Computed values

* BC32Hf32 [P-43m, No. 215], no spin: DFT-r2SCAN heat of formation -1.02 eV/atom
* Bi2OSe2 [R-3m, No. 166]: HSE06+D3 heat of formation -0.51 eV/atom
* Al15Ge16O48V [P312, No. 149]: DFT-r2SCAN heat of formation -2.44 eV/atom
* O2PbRb2 [P-1, No. 2]: r2SCAN+rVV10 heat of formation -1.41 eV/atom
* Ge2InLiSr2 [Pnma, No. 62]: r2SCAN+rVV10 heat of formation -0.66 eV/atom
* MgNiSiO4 [Pnma]: r2SCAN+U heat of formation -2.59 eV/atom
* CMgNi3 [Pm-3m, No. 221]: DFT-r2SCAN heat of formation -0.11 eV/atom
* Os2U [P63/mmc, No. 194]: DFT-r2SCAN heat of formation -0.15 eV/atom
* Fe2Zn [Fmmm]: DFT-r2SCAN heat of formation 0.00 eV/atom
* PrNiZn [P-62m]: DFT-r2SCAN heat of formation -0.33 eV/atom
* Mg7MoPr24 [P4/mmm, No. 123]: DFT-PBEsol heat of formation 0.05 eV/atom
* NbSnTi2 [Fm-3m, No. 225]: DFT-PBEsol heat of formation -0.30 eV/atom
* Y8VNi7Bi8 [F-43m]: DFT-r2SCAN heat of formation -0.67 eV/atom
* N2NaTa [I-42d, No. 122]: DFT-r2SCAN heat of formation -1.08 eV/atom
* Hf2O15Pb5Ti3 [Pmm2, No. 25]: DFT-r2SCAN heat of formation -2.62 eV/atom
* Cu2HfSi2 [I4/mmm, No. 139]: DFT-r2SCAN heat of formation -0.40 eV/atom